Simulation summary

zinc-blende GaAs in F-43m, Cr on Ga's site, charge 0, spin 3/2, about C3v symmetry, nucleus: Cr with 4 As at 2.46 to 2.47 Å, part of the defect and with the most spin by PBEsol on HSE06 geometries (remark: not checked against measurements) => ⁵³Cr quadrupole coupling constant 23.4 MHz
α-Al2O3 in R-3c, Cr on Al's site, charge +2, spin 1/2, about C1 symmetry, nucleus: Cr with 6 O at 1.68 to 1.98 Å, part of the defect and with the most spin by PBEsol on HSE06 geometries (remark: not checked against measurements) => ⁵³Cr quadrupole coupling constant -25.7 MHz